Relaxed structures from a DFT study of Ni on Si's site at the Si core of the Lomer edge dislocation in SiC (F-43m)

They can include metastable forms and reference structures, such as a clean host or a free molecule. Learned potentials proposed many of the starting structures, and made any amorphous part.

The defect in the dipole's cell (C280NiSi279, net moment 2 μB), relaxed in r2SCAN:
560
Lattice="15.3561 -15.482 -1.5404 15.3562 15.482 1.5401 0 0 12.3218" pbc="T T T"
Si 15.317 -13.821 0
C 13.918 -12.654 0
C 16.971 -12.725 0
Si 15.749 -9.399 0
Si 18.828 -9.44 0
Si 12.739 -9.323 0
Si 9.729 -9.21 0
C 14.277 -8.267 0
C 17.313 -8.304 0
C 20.432 -8.349 0
C 8.188 -8.198 0
C 11.272 -8.211 0
Si 6.652 -5.163 0.001
Si 9.727 -5.17 0.002
Si 12.735 -5.076 0.001
Si 15.731 -4.99 0
Si 18.819 -4.947 0
Si 21.966 -4.877 0
Si 25.123 -4.877 0
C 8.193 -4.186 0.005
C 5.183 -4.059 0.002
C 11.196 -4.064 0.002
C 14.162 -3.908 0.001
C 17.212 -3.86 0
C 20.338 -3.789 0
C 26.75 -3.79 0
C 23.544 -3.69 0
Si 7.047 -1.028 0.023
Si 9.337 -1.037 0.013
Si 4.186 -0.676 0.001
Si 12.191 -0.675 0.002
Si 1.131 -0.582 0
Si 15.245 -0.582 0.001
Si 18.351 -0.515 0
Si 28.736 -0.516 0
Si 21.549 -0.364 0
Si 25.539 -0.365 0
C 15.07 -14.907 1.54
Si 14.075 -11.566 1.54
Si 17.125 -11.632 1.54
C 18.76 -10.557 1.54
C 15.666 -10.491 1.54
C 12.679 -10.377 1.54
Si 8.188 -7.187 1.541
Si 11.274 -7.192 1.541
Si 14.288 -7.199 1.54
Si 17.325 -7.192 1.54
Si 20.434 -7.201 1.54
Si 23.544 -7.203 1.54
C 6.641 -6.18 1.541
C 9.737 -6.183 1.542
C 12.778 -6.122 1.54
C 15.787 -6.083 1.541
C 18.866 -6.073 1.54
C 21.988 -6.032 1.54
Si 8.188 -3.178 1.542
Si 5.256 -3.015 1.542
Si 11.125 -3.021 1.543
Si 14.039 -2.823 1.541
Si 17.094 -2.758 1.54
Si 20.255 -2.665 1.54
Si 26.834 -2.665 1.54
Si 23.544 -2.536 1.54
C 9.606 -2.054 1.544
C 3.934 -1.758 1.54
C 12.443 -1.76 1.54
C 15.461 -1.671 1.54
C 18.556 -1.611 1.54
C 28.532 -1.611 1.54
C 21.77 -1.479 1.54
C 25.318 -1.48 1.54
Si 6.234 1.442 1.544
Si 10.138 1.437 1.543
Si 3.051 1.598 1.54
Si 13.324 1.598 1.541
Si 16.415 1.662 1.541
Si 19.437 1.757 1.54
Si 27.651 1.757 1.54
Si 22.254 2.084 1.54
Si 24.833 2.084 1.54
C 8.186 2.415 1.542
C 4.78 2.661 1.542
C 11.592 2.657 1.541
C 14.76 2.757 1.54
C 17.813 2.829 1.54
C 20.7 3.046 1.54
C 26.387 3.046 1.54
C 23.543 3.32 1.54
Si 6.622 5.951 1.541
Si 9.753 5.95 1.541
Si 12.902 6.04 1.54
Si 15.983 6.084 1.54
Si 18.993 6.161 1.54
Si 22.002 6.273 1.54
C 8.188 7.116 1.541
C 11.299 7.132 1.54
C 14.417 7.177 1.54
C 17.454 7.217 1.539
C 20.46 7.273 1.54
Si 19 10.411 1.54
Si 12.913 10.535 1.54
Si 16.002 10.493 1.54
C 14.519 11.622 1.54
C 17.57 11.575 1.54
C 6.775 -2.048 1.554
Si 15.317 -13.821 3.081
C 13.918 -12.654 3.081
C 16.971 -12.725 3.08
Si 15.749 -9.399 3.081
Si 18.828 -9.44 3.081
Si 12.739 -9.324 3.081
Si 9.729 -9.211 3.081
C 14.278 -8.267 3.081
C 17.314 -8.304 3.081
C 20.432 -8.349 3.08
C 8.188 -8.199 3.081
C 11.273 -8.213 3.081
Si 6.65 -5.165 3.081
Si 9.727 -5.167 3.081
Si 12.735 -5.076 3.081
Si 15.731 -4.99 3.081
Si 18.82 -4.947 3.081
Si 21.966 -4.877 3.081
Si 25.123 -4.877 3.081
C 8.19 -4.183 3.081
C 5.18 -4.061 3.081
C 11.198 -4.064 3.081
C 14.163 -3.908 3.081
C 17.213 -3.86 3.081
C 20.338 -3.789 3.081
C 26.75 -3.789 3.081
C 23.544 -3.69 3.081
Si 7.041 -1.036 3.081
Si 9.338 -1.041 3.081
Si 4.182 -0.676 3.08
Si 12.195 -0.678 3.081
Si 1.129 -0.583 3.081
Si 15.247 -0.583 3.081
Si 18.353 -0.515 3.081
Si 28.736 -0.516 3.081
Si 21.549 -0.364 3.081
Si 25.539 -0.365 3.081
C 5.901 0.381 3.081
C 10.478 0.376 3.081
C 2.802 0.515 3.081
C 13.574 0.514 3.081
C 16.662 0.576 3.081
C 19.759 0.672 3.081
C 27.329 0.672 3.081
C 22.725 1.068 3.081
C 24.362 1.067 3.081
Si 8.188 3.582 3.081
Si 4.907 3.767 3.081
Si 11.466 3.764 3.081
Si 14.606 3.85 3.081
Si 17.656 3.917 3.081
Si 20.608 4.098 3.08
Si 26.479 4.098 3.08
Si 23.543 4.286 3.08
C 6.596 4.789 3.081
C 9.778 4.788 3.081
C 12.97 4.922 3.081
C 16.066 4.992 3.08
C 19.053 5.106 3.08
C 22.013 5.267 3.08
C 25.074 5.267 3.08
Si 11.297 8.281 3.081
Si 14.407 8.289 3.081
Si 17.445 8.285 3.08
Si 20.459 8.293 3.08
C 9.744 9.45 3.081
C 12.866 9.408 3.081
C 15.944 9.399 3.081
C 18.955 9.363 3.08
Si 14.639 12.724 3.081
Si 17.695 12.661 3.08
C 16.271 13.812 3.081
C 15.071 -14.907 4.621
Si 14.076 -11.567 4.621
Si 17.126 -11.633 4.621
C 18.761 -10.559 4.62
C 15.667 -10.491 4.621
C 12.679 -10.378 4.621
Si 8.188 -7.187 4.621
Si 11.274 -7.192 4.62
Si 14.288 -7.199 4.621
Si 17.325 -7.193 4.621
Si 20.435 -7.201 4.621
Si 23.544 -7.204 4.621
C 6.641 -6.18 4.621
C 9.737 -6.183 4.62
C 12.778 -6.122 4.621
C 15.787 -6.083 4.621
C 18.866 -6.073 4.621
C 21.988 -6.032 4.621
Si 8.188 -3.178 4.62
Si 5.256 -3.015 4.619
Si 11.125 -3.021 4.619
Si 14.039 -2.822 4.621
Si 17.094 -2.758 4.621
Si 20.255 -2.665 4.621
Si 26.834 -2.665 4.621
Si 23.544 -2.536 4.621
C 9.606 -2.054 4.618
C 6.775 -2.048 4.608
C 3.934 -1.758 4.621
C 12.443 -1.76 4.621
C 15.461 -1.671 4.621
C 18.556 -1.611 4.621
C 28.532 -1.611 4.621
C 21.77 -1.479 4.621
C 25.318 -1.48 4.621
Si 6.234 1.442 4.617
Si 10.138 1.437 4.619
Si 3.051 1.599 4.621
Si 13.324 1.598 4.62
Si 16.415 1.662 4.621
Si 19.437 1.758 4.621
Si 27.651 1.757 4.621
Si 22.254 2.085 4.621
Si 24.833 2.084 4.621
C 8.186 2.415 4.62
C 4.78 2.661 4.619
C 11.592 2.657 4.62
C 14.76 2.757 4.621
C 17.813 2.829 4.621
C 20.7 3.047 4.621
C 26.387 3.046 4.621
C 23.543 3.321 4.621
Si 6.622 5.951 4.62
Si 9.753 5.95 4.62
Si 12.901 6.039 4.622
Si 15.982 6.084 4.621
Si 18.993 6.161 4.621
Si 22.002 6.272 4.621
C 8.188 7.116 4.62
C 11.299 7.132 4.621
C 14.416 7.177 4.621
C 17.454 7.216 4.621
C 20.46 7.272 4.621
Si 18.998 10.409 4.621
Si 12.913 10.535 4.621
Si 16.002 10.493 4.621
C 14.519 11.622 4.621
C 17.57 11.575 4.621
Si 7.047 -1.028 6.139
Si 9.337 -1.037 6.148
Si 15.319 -13.821 6.161
C 13.919 -12.655 6.161
C 16.975 -12.727 6.161
Si 15.749 -9.399 6.161
Si 18.829 -9.442 6.161
Si 12.739 -9.323 6.161
Si 9.729 -9.21 6.161
C 20.432 -8.351 6.161
C 14.278 -8.267 6.161
C 17.314 -8.305 6.161
C 8.187 -8.198 6.162
C 11.272 -8.211 6.161
Si 6.652 -5.163 6.161
Si 9.726 -5.169 6.159
Si 12.735 -5.076 6.161
Si 15.731 -4.99 6.161
Si 18.819 -4.947 6.161
Si 21.966 -4.877 6.161
Si 25.123 -4.877 6.161
C 8.193 -4.186 6.157
C 5.183 -4.059 6.159
C 11.196 -4.064 6.159
C 14.162 -3.908 6.16
C 17.212 -3.86 6.161
C 20.338 -3.789 6.161
C 26.75 -3.789 6.161
C 23.544 -3.691 6.161
Si 4.186 -0.676 6.16
Si 12.191 -0.675 6.159
Si 1.131 -0.582 6.161
Si 15.245 -0.582 6.16
Si 18.351 -0.515 6.161
Si 28.736 -0.516 6.161
Si 21.548 -0.364 6.161
Si 25.539 -0.365 6.161
C 5.901 0.383 6.151
C 10.474 0.38 6.16
C 2.805 0.515 6.161
C 13.57 0.515 6.161
C 16.659 0.576 6.161
C 19.758 0.672 6.161
C 27.329 0.672 6.161
C 22.724 1.067 6.161
C 24.362 1.067 6.161
Si 8.186 3.587 6.157
Si 4.911 3.765 6.159
Si 11.461 3.76 6.162
Si 14.603 3.849 6.162
Si 17.655 3.917 6.161
Si 20.607 4.098 6.161
Si 26.479 4.097 6.161
Si 23.543 4.286 6.161
C 6.597 4.79 6.159
C 9.777 4.789 6.16
C 12.966 4.919 6.163
C 16.064 4.991 6.162
C 19.052 5.106 6.162
C 22.012 5.267 6.161
C 25.074 5.267 6.161
Si 11.297 8.281 6.161
Si 14.406 8.289 6.162
Si 17.445 8.285 6.162
Si 20.459 8.293 6.161
C 9.743 9.449 6.161
C 12.865 9.408 6.161
C 15.944 9.399 6.161
C 18.955 9.363 6.162
Si 14.639 12.724 6.161
Si 17.695 12.661 6.161
C 16.271 13.812 6.161
C 6.79 -2.054 7.633
C 15.075 -14.907 7.701
Si 14.076 -11.567 7.701
Si 17.128 -11.634 7.701
C 18.763 -10.561 7.701
C 15.667 -10.492 7.701
C 12.679 -10.378 7.701
Si 8.187 -7.185 7.702
Si 11.273 -7.191 7.702
Si 14.288 -7.199 7.701
Si 17.325 -7.193 7.701
Si 20.435 -7.202 7.701
Si 23.544 -7.204 7.701
C 6.641 -6.176 7.702
C 9.735 -6.18 7.702
C 12.778 -6.121 7.701
C 15.787 -6.083 7.701
C 18.866 -6.074 7.701
C 21.988 -6.033 7.701
Si 8.184 -3.174 7.7
Si 5.26 -3.005 7.701
Si 11.127 -3.026 7.698
Si 14.039 -2.826 7.7
Si 17.093 -2.759 7.701
Si 20.254 -2.665 7.701
Si 26.834 -2.665 7.701
Si 23.544 -2.536 7.701
C 9.603 -2.052 7.689
C 3.933 -1.757 7.7
C 12.441 -1.763 7.698
C 15.458 -1.67 7.701
C 18.554 -1.611 7.701
C 28.532 -1.611 7.701
C 21.769 -1.479 7.701
C 25.318 -1.48 7.701
Si 6.256 1.43 7.693
Si 10.097 1.443 7.691
Si 3.059 1.597 7.702
Si 13.308 1.599 7.699
Si 16.408 1.662 7.701
Si 19.434 1.758 7.701
Si 27.651 1.757 7.701
Si 22.253 2.084 7.701
Si 24.832 2.084 7.701
C 8.188 2.419 7.693
C 11.574 2.648 7.704
C 4.789 2.659 7.698
C 14.75 2.754 7.702
C 17.809 2.828 7.702
C 20.698 3.046 7.701
C 26.387 3.045 7.701
C 23.543 3.32 7.701
Si 6.623 5.949 7.701
Si 9.752 5.95 7.701
Si 12.9 6.039 7.702
Si 15.982 6.084 7.702
Si 18.993 6.161 7.702
Si 22.002 6.273 7.702
C 8.187 7.115 7.701
C 11.298 7.132 7.701
C 14.416 7.177 7.702
C 17.454 7.217 7.702
C 20.46 7.273 7.702
Si 18.999 10.411 7.702
Si 12.913 10.535 7.702
Si 16.002 10.493 7.701
C 14.519 11.623 7.701
C 17.57 11.576 7.701
Si 15.319 -13.821 9.241
C 13.919 -12.655 9.241
C 16.975 -12.727 9.241
Si 15.749 -9.399 9.241
Si 18.829 -9.442 9.241
Si 12.739 -9.323 9.241
Si 9.729 -9.21 9.241
C 20.432 -8.351 9.241
C 14.277 -8.267 9.241
C 17.314 -8.305 9.241
C 8.187 -8.198 9.241
C 11.271 -8.211 9.241
Si 6.651 -5.159 9.242
Si 9.723 -5.166 9.242
Si 12.734 -5.076 9.241
Si 15.73 -4.991 9.241
Si 18.819 -4.947 9.241
Si 21.966 -4.877 9.241
Si 25.123 -4.877 9.241
C 8.189 -4.175 9.242
C 11.195 -4.061 9.242
C 5.186 -4.049 9.242
C 14.161 -3.908 9.241
C 17.212 -3.86 9.241
C 20.337 -3.789 9.241
C 26.75 -3.789 9.241
C 23.544 -3.691 9.241
Ni 7.001 -1.055 9.241
Si 9.307 -1.115 9.242
Si 4.202 -0.688 9.241
Si 12.179 -0.704 9.242
Si 1.135 -0.584 9.242
Si 15.237 -0.587 9.242
Si 18.348 -0.516 9.241
Si 28.738 -0.516 9.241
Si 21.547 -0.365 9.241
Si 25.539 -0.365 9.241
C 5.879 0.423 9.242
C 10.353 0.375 9.242
C 2.815 0.513 9.242
C 13.537 0.516 9.242
C 16.648 0.576 9.242
C 19.754 0.672 9.242
C 27.33 0.672 9.241
C 22.723 1.067 9.241
C 24.362 1.067 9.241
Si 8.187 3.584 9.242
Si 4.913 3.759 9.242
Si 11.458 3.76 9.242
Si 14.601 3.849 9.242
Si 17.653 3.917 9.242
Si 20.607 4.098 9.242
Si 26.479 4.097 9.242
Si 23.543 4.286 9.242
C 6.598 4.787 9.242
C 9.775 4.788 9.242
C 12.964 4.919 9.242
C 16.062 4.99 9.242
C 19.051 5.105 9.242
C 22.012 5.267 9.242
C 25.074 5.266 9.242
Si 11.297 8.281 9.242
Si 14.407 8.29 9.242
Si 17.446 8.287 9.242
Si 20.46 8.295 9.242
C 9.743 9.449 9.242
C 12.865 9.409 9.242
C 15.945 9.4 9.242
C 18.956 9.365 9.243
Si 14.64 12.724 9.242
Si 17.697 12.661 9.241
C 16.272 13.812 9.241
C 15.071 -14.907 10.782
Si 14.076 -11.567 10.782
Si 17.126 -11.633 10.781
C 18.761 -10.559 10.782
C 15.666 -10.491 10.781
C 12.679 -10.378 10.782
Si 8.187 -7.185 10.781
Si 11.273 -7.191 10.781
Si 14.287 -7.199 10.782
Si 17.325 -7.193 10.781
Si 20.435 -7.201 10.782
Si 23.544 -7.204 10.782
C 6.641 -6.176 10.781
C 9.735 -6.18 10.781
C 12.778 -6.121 10.782
C 15.787 -6.083 10.782
C 18.866 -6.073 10.782
C 21.988 -6.032 10.782
Si 8.185 -3.174 10.784
Si 5.26 -3.005 10.782
Si 11.127 -3.026 10.785
Si 14.04 -2.826 10.783
Si 17.093 -2.759 10.782
Si 20.254 -2.665 10.782
Si 26.834 -2.665 10.782
Si 23.544 -2.536 10.782
C 9.604 -2.052 10.794
C 3.933 -1.757 10.783
C 12.441 -1.763 10.785
C 15.458 -1.671 10.782
C 18.554 -1.611 10.782
C 28.532 -1.611 10.782
C 21.769 -1.479 10.782
C 25.318 -1.48 10.782
Si 6.256 1.431 10.79
Si 10.097 1.443 10.792
Si 3.059 1.597 10.781
Si 13.308 1.599 10.784
Si 16.408 1.662 10.782
Si 19.434 1.758 10.782
Si 27.651 1.757 10.782
Si 22.253 2.084 10.782
Si 24.832 2.084 10.782
C 8.188 2.419 10.79
C 11.574 2.648 10.779
C 4.789 2.659 10.786
C 14.75 2.754 10.781
C 17.809 2.828 10.781
C 20.698 3.046 10.782
C 26.387 3.045 10.782
C 23.543 3.32 10.782
Si 6.623 5.949 10.782
Si 9.752 5.95 10.782
Si 12.901 6.039 10.781
Si 15.982 6.084 10.781
Si 18.993 6.161 10.782
Si 22.002 6.273 10.782
C 8.187 7.115 10.782
C 11.299 7.132 10.782
C 14.416 7.177 10.781
C 17.454 7.217 10.782
C 20.46 7.273 10.782
Si 19.003 10.416 10.782
Si 12.914 10.535 10.782
Si 16.004 10.494 10.782
C 14.52 11.623 10.782
C 17.571 11.577 10.782
C 6.79 -2.054 10.851
C 5.902 0.384 12.332
C 10.474 0.379 12.324
C 2.805 0.515 12.323
C 13.57 0.515 12.322
C 16.659 0.576 12.322
C 19.758 0.672 12.322
C 27.329 0.672 12.322
C 22.724 1.067 12.322
C 24.362 1.067 12.322
Si 8.186 3.587 12.326
Si 4.911 3.765 12.325
Si 11.461 3.76 12.321
Si 14.603 3.849 12.321
Si 17.655 3.917 12.322
Si 20.607 4.098 12.322
Si 26.479 4.097 12.322
Si 23.543 4.286 12.322
C 6.597 4.79 12.324
C 9.777 4.789 12.323
C 12.966 4.919 12.321
C 16.064 4.99 12.321
C 19.052 5.106 12.322
C 22.012 5.267 12.322
C 25.074 5.267 12.322
Si 11.297 8.281 12.322
Si 14.407 8.29 12.322
Si 17.446 8.287 12.321
Si 20.46 8.295 12.321
C 9.744 9.449 12.322
C 12.866 9.409 12.322
C 15.945 9.4 12.322
C 18.956 9.365 12.321
Si 14.64 12.724 12.322
Si 17.697 12.662 12.323
C 16.272 13.812 12.322
